PBEsol predicts that PtPdSe4 [P21/c] (-3% biaxial strain in the (010) plane) has a strain energy of 14.38 meV/atom and an average in-plane stress (σxx + σyy)/2 (tensile > 0) of -3.618 GPa.
rev-vdW-DF2 gives BAs [No. 194] (biaxial ε∥ = -0.5%, (0001) plane) a strain energy of 1.286 meV/atom and an average in-plane stress (σxx + σyy)/2 (tensile > 0) of -2.249 GPa.